Co6PdNi(11-20) in P3m1, t_film = 6.3 Å
functional: SevenNet-0 (machine-learned potential)
surface energy σ: 2.04 J m⁻²

Cu3AgGa4O8 in R-3m
functional: r2SCAN meta-GGA
reciprocal of the direction-averaged inverse hole effective mass: 0.972 m_0

Li3NdBi2 in P-3m1
functional: r2SCAN meta-GGA
magnetic moment: 0.56 Bohr magnetons per atom

Al5PAsSb3(010) in Imm2, t_film = 8.4 Å
functional: SOGGA
ionization energy: 4.76 eV